Simulation summary

r²SCAN+rVV10 predicts that a top Ni atom (originally bonded to 5 Cl) carrying 1 PMe3 on NiCl2(10-14) (in-plane supercell area: 1.44 nm2) has a Ni Bader charge of 0.99 e, a total Bader charge on the ligands of 0.29 e, a Ni atom outward displacement of 0.31 Å, a d_min(Ni–surface) of 2.38 Å and a remaining back-bond count of the Ni atom to the surface of 5. r2SCAN meta-GGA predicts that Ni on Ga's site in GaAl7N8 (space group Cm) (an ordered alloy) has a nickel Bader net charge at a total defect charge of +2 of 1.20 e, a nickel Bader net charge at a total defect charge of +1 of 1.20 e, a nickel Bader net charge at a total defect charge of 0 of 1.19 e, a nickel Bader net charge at a total defect charge of -1 of 1.01 e and a nickel Bader net charge at a total defect charge of -2 of 0.55 e.